Calculated properties

Calculations on the band of the symmetric Ge-H stretch of GeH3 bonded to Ge (mixed with the symmetric Ge-H stretch of GeH3 bonded to Si; one mode per cell) at the reacting site after the step Ge2H6(g) → GeH3* + GeH3* (at two bonded surface atoms (bare Si and bare Ge)) on otherwise hydrogen-covered silicon (110) face (lateral cell size 1.3 nm²) with rev-vdW-DF2 (remark: not checked against measurements; the product may have lower forms) yield an infrared intensity (per cell, field normal to the surface) of 62 km/mol.
Calculations on the band of the twist of CH2 bonded to two C (the lower in wavenumber of 2 such; one mode per cell) at the reacting site after the step Ru(chd)(CO)3 → Ru(chd)(CO)2* + CO (chd = 1,3-cyclohexadiene) on hydroxylated α-Al2O3(0001), with 15.3 bridging OH per nm² (1.4 nm² cell) with rev-vdW-DF2 (remark: not checked against measurements; the product may have lower forms) yield an infrared intensity (per cell, field normal to the surface) of 3.2 km/mol.
Calculations on the band of the O-H stretch of OH bonded to Si (one mode per cell) at the reacting site before the step O-SiMe3* + BCl3 → O-BCl2* + SiMe3Cl (earlier: SiMe3(NMe2) binds at O-H and loses NMe2 as HNMe2) on alpha-cristobalite SiO2 (101) surface carrying 4.9 × 10¹⁴ single silanols/cm² (lateral cell size 1.6 nm²) with rev-vdW-DF2 (remark: not checked against measurements) yield an infrared intensity (per cell, field normal to the surface) of 28 km/mol.
Calculations on the band of the Hf-O stretch of OH bonded to Ga and Hf (mixed with the Ga-O stretch of OH bonded to Ga and Hf; one mode per cell) at the reacting site after the step O-H* + GaEt3 → O-GaEt2* + C2H6 on hydroxylated monoclinic HfO2(-111) with terminal and bridging OH densities of 2.3 and 2.3 nm⁻² respectively (lateral cell size 1.3 nm²) with DFT (PBEsol) (remark: not checked against measurements; the product may have lower forms; less sure, as it couples to atoms that were held) yield an infrared intensity (per cell, field normal to the surface) of 5.3 km/mol.